| crystal | symmetry | functional | site-resolved magnetic moment (Pu) [Bohr magnetons] |
|---|---|---|---|
| potassium lanthanum plutonium sulfide K4La3PuS8 | R-3m | r2SCAN+rVV10 | 4.75 |